Computed values

CuBiO3 (001) surface (P2_1/c), thickness t = 12.6 Å
functional: HISS
calculated smallest direct gap: 2.520 eV

InGaAl2O6 (100) surface (C2/c), thickness t = 8.0 Å
functional: r2SCAN
calculated smallest direct gap: 2.736 eV

Cs2CuAuCl2Br4 (100) surface (I4/mmm), thickness t = 14.9 Å
functional: SCAN+rVV10
calculated smallest direct gap: 1.066 eV

Bi5SbSe2Te7 (Cm)
functional: r2SCAN+D3(BJ)
calculated smallest direct gap: 0.483 eV

LiAlH4 (I41/a)
functional: HSEsol
calculated smallest direct gap: 4.849 eV

ZnSnPSb (Cc)
functional: TM
calculated smallest direct gap: 0.418 eV

YAuO (100) surface (P4/nmm), thickness t = 5.7 Å
functional: PBEsol
calculated smallest direct gap: 0.517 eV

CdGeN2 (I-42d), (110) surface, 3.5 Å film
functional: PBEsol+D3(BJ)
calculated smallest direct gap: 1.810 eV

layered LiRhO2
functional: r2SCAN
calculated smallest direct gap: 1.878 eV

CsAlSe2 (Ama2)
functional: HSE06
calculated smallest direct gap: 3.675 eV

CsRbBr2F2 (I4mm)
functional: HSEsol+SOC
calculated smallest direct gap: 3.632 eV
hole mass (harmonic mean over directions): 2.800 m_e

MgPbF6 (11-20) surface (R-3), thickness t = 13.3 Å
functional: PBEsol
calculated smallest direct gap: 2.603 eV